Task: estimate the r2SCAN meta-GGA result for interstitial O in non-crystalline In-Ga oxide of metal ratio In:Ga = 1:5 (at a site where it sits at charge 0 as a peroxide ion, one O bonded to Ga at 1.87 and 2.12 Å, the other O to Ga at 1.89 Å) (remark: a learned potential made the glass; not checked against measurements, and a related check on crystals missed; one site in one model; includes a lasting rearrangement of the glass).
Answer: (0/−2) charge transition level above the VBM 0.77 eV

Q: What does r2SCAN with HSE06 band edges give for Mnᵢ in tausonite (O₃SrTi) (remark: a lower state may be missing; less sure for a partly filled d or f shell; the host's gap is unsure)?
A: The (+4/+3) charge transition level above the VBM is 0.72 eV, the (+4/+3) charge transition level below the CBM is 2.61 eV, the (+3/+2) charge transition level above the VBM is 2.30 eV and the (+3/+2) charge transition level below the CBM is 1.03 eV.

Q: What does HSE06 hybrid DFT give for Pb_Mo in 2H-MoSe₂ (P6₃/mmc) (remark: a less sure level; spin-orbit coupling matters here, and is left out)?
A: The (0/−1) charge transition level above the VBM is 0.52 eV, the (0/−1) charge transition level below the CBM is 0.89 eV, the (−1/−2) charge transition level above the VBM is 1.06 eV and the (−1/−2) charge transition level below the CBM is 0.36 eV.

Q: What does r2SCAN meta-GGA give for the (Li_Ga + Mn_Ga) complex in wurtzite GaN (lowest formation energy configuration for each q) (remark: not checked against measurements)?
A: The (−1/−2) charge transition level above the VBM is 1.73 eV, the pressure coefficient of ε(-1/-2) − EV is 16 meV/GPa and the rate of change with pressure of EC − ET for the (-1/-2) level is 20 meV/GPa.

Q: What does HSE06 hybrid DFT give for Ru_Zn in zinc-blende SZn (remark: less sure for a partly filled d or f shell; the host's gap may be too narrow)?
A: The (+2/+1) charge transition level above the VBM is 0.51 eV, the (+2/+1) charge transition level below the CBM is 2.87 eV, the (+1/0) charge transition level above the VBM is 1.31 eV, the (+1/0) charge transition level below the CBM is 2.07 eV, the (0/−1) charge transition level above the VBM is 2.15 eV and the (0/−1) charge transition level below the CBM is 1.22 eV.

Task: estimate the r2SCAN meta-GGA result for the (N_O + Liᵢ) complex in alpha-quartz O₂Si (lowest formation energy configuration for each q) (remark: not checked against measurements).
Answer: (+1/0) charge transition level above the VBM 1.52 eV, pressure coefficient of ε(+1/0) − EV 22 meV/GPa and rate of change with pressure of EC − ET for the (+1/0) level 71 meV/GPa

Task: estimate the HISS result for the (V_O + Hᵢ) complex in HfO₄Zr (Pc) (O position, neighbour shell 2 Hf + 2 Zr averaging 2.19 Å, spin moment 1 μB at q = 0, 0 μB at q = -1, metastable at q = 0) (remark: one charge is never the lowest (negative U); this method missed its lab check).
Answer: (0/−1) charge transition level above the VBM 5.46 eV and (0/−1) charge transition level below the CBM 1.04 eV

Q: What does r2SCAN+rVV10 on r2SCAN geometries give for amorphous SiBCN with 8% H and one added Ge atom (lowest-energy site per supercell, averaged over supercells) (remark: not checked against measurements; the glass is a bond-switching model; the guest binds to a flaw of the glass in some cells; a charge between them is left out, as it didn't stay on the guest)?
A: The (+2/0) charge transition level above the VBM is 0.63 eV.

Q: What does DD-r2SCAN give for Ge on Si's site next to interstitial N in diamond cubic Si (Fd-3m) (net spin 1 μB at charge 0 and 0 μB at charge -1, in a metastable form at charge 0)?
A: The (0/−1) charge transition level above the VBM is 0.34 eV and the (0/−1) charge transition level below the CBM is 0.80 eV.

Task: estimate the HSE06 hybrid DFT result for Br_Se in Ge₄SSe₃ (P1̄) (chemically ordered alloy, 2i site, 3 Ge neighbors, mean bond length 2.56 Å) (remark: a charge may not be stable; this method missed its lab check).
Answer: (+1/−1) charge transition level above the VBM 1.39 eV and (+1/−1) charge transition level below the CBM 0.08 eV

Q: What does HSE06 hybrid DFT give for Be on C's site next to Ge on C's site in C (Fd-3m) (in its lowest form at each charge) (remark: the pair may not be bound)?
A: The (−1/−2) charge transition level above the VBM is 4.35 eV, the pressure coefficient of ε(-1/-2) − EV is 7 meV/GPa and the rate of change with pressure of EC − ET for the (-1/-2) level is -2 meV/GPa.

Task: estimate the r2SCAN meta-GGA result for N_O in alpha-Al₂O₃ (net spin moment: 1 μB for charge +2, 0 μB for charge +1) (remark: the spin is unsure; this method missed its lab check).
Answer: (+2/+1) charge transition level above the VBM 0.34 eV and (+2/+1) charge transition level below the CBM 6.81 eV

Task: estimate the r2SCAN with HSE06 band edges + a polaron self-interaction correction result for Bi_Mg in MgSe₈Zn₇ (F4̄3m) (chemically ordered alloy) (remark: spin-orbit coupling matters here, and is left out; the host's gap may be too narrow).
Answer: (+1/0) charge transition level above the VBM 2.07 eV and (+1/0) charge transition level below the CBM 0.43 eV

Task: estimate the HSE06 hybrid DFT result for vanadium replacing Si in N₂OSi₂ (Cmc2₁) (lowest formation energy configuration for each q) (remark: not checked against measurements).
Answer: (0/−1) charge transition level above the VBM 3.27 eV, pressure coefficient of ε(0/-1) − EV 34 meV/GPa and rate of change with pressure of EC − ET for the (0/-1) level 24 meV/GPa

Q: What does HSE06 hybrid DFT give for Li_Y in Al₃N₄Y (Cm) (chemically ordered alloy) (remark: the host's gap may be too narrow; not converged with the cell's size)?
A: The (+1/0) charge transition level above the VBM is 1.15 eV, the (+1/0) charge transition level below the CBM is 2.58 eV, the (0/−2) charge transition level above the VBM is 1.97 eV and the (0/−2) charge transition level below the CBM is 1.76 eV.

Task: estimate the DD-RSH-CAM result for Cr on Dy's site in Dy2O3 (Ia-3) (on the 8a site with 6 O neighbours at a mean 2.28 Å) (remark: less sure for a partly filled d or f shell; a charge may not be stable; the carriers may be the host's own; the host's gap may be too wide; this method missed its lab check).
Answer: (+3/+2) charge transition level above the VBM 0.22 eV and (+3/+2) charge transition level below the CBM 6.51 eV

Task: estimate the DD-r2SCAN result for the (Nb_Hf + Sc_Hf) complex in monoclinic HfO₂ (lowest formation energy configuration for each q) (remark: not checked against measurements).
Answer: (0/−1) charge transition level above the VBM 4.40 eV, pressure coefficient of ε(0/-1) − EV 24 meV/GPa and rate of change with pressure of EC − ET for the (0/-1) level -16 meV/GPa

Task: estimate the HISS result for Ti on Si's site next to a vacancy of N in beta-Si3N4 (P63/m) (on the N site with 3 Si neighbours at a mean 1.73 Å, net spin 0 μB at charge +1 and 1 μB at charge 0) (remark: this method missed its lab check).
Answer: (+1/0) charge transition level above the VBM 2.16 eV and (+1/0) charge transition level below the CBM 4.46 eV

Task: estimate the G0W0 from r2SCAN + r2SCAN relaxation energies result for Fᵢ in trigonal LiNbO₃ (remark: a lower state may be missing; the guest may have taken a host atom's site; the carriers may be the host's own; a charge may not be stable; the host's gap is unsure; the carriers probably lie mostly on the host's atoms; not converged with the cell's size; not checked against measurements).
Answer: (+4/+3) charge transition level above the VBM 0.46 eV

Task: estimate the HISS result for the (In_Ge + V_Ge) complex in Ge-I (net spin moment: 1 μB for charge -2, 0 μB for charge -3) (remark: it has rearranged away from the named sites; this method missed its lab check).
Answer: (−2/−3) charge transition level above the VBM 0.71 eV and (−2/−3) charge transition level below the CBM 0.35 eV

Q: What does G0W0 from r2SCAN + r2SCAN relaxation energies give for Clᵢ in YAG (Al₅O₁₂Y₃) (remark: a lower state may be missing; an unsure finite-size correction; a charge may not be stable; the host's gap may be too narrow; the guest may have taken a host atom's site; not converged with the cell's size; not checked against measurements)?
A: The (+3/+2) charge transition level above the VBM is 1.61 eV.

Task: estimate the DD-RSH-CAM result for interstitial C in ZrSiO4 (I41/amd) (remark: a lower state may be missing; this method missed its lab check).
Answer: (−1/−2) charge transition level above the VBM 5.54 eV and (−1/−2) charge transition level below the CBM 2.46 eV

Task: estimate the HSE06 hybrid DFT result for the (Mg_Al + N_O) complex in rhombohedral AlLaO₃ (R3̄c) (lowest formation energy configuration for each q) (remark: not checked against measurements).
Answer: (+3/+2) charge transition level above the VBM 1.24 eV

Task: estimate the HSE06 hybrid DFT result for As on Ga's site next to C on As's site in zinc-blende GaAs (F-43m) (in its lowest form at each charge).
Answer: (+1/0) charge transition level above the VBM 0.71 eV, pressure coefficient of ε(+1/0) − EV 22 meV/GPa and rate of change with pressure of EC − ET for the (+1/0) level 95 meV/GPa